Simulation summary

Calculations on a CoNb3(110) slab [Pm-3n, No. 223] with r2SCAN meta-GGA yield a surface energy σ of 2.67 J/m².
With r²SCAN+rVV10, we obtain for Bi3Tl3Ho10 [P-62m, No. 189] a volume of 27.9 A^3/atom.